DFT results

Within rev-vdW-DF2, C6HfTa5 (No. 12) (+2.25% [010]/[001] shear strain) is found to have a calculated band gap of 0.0 eV.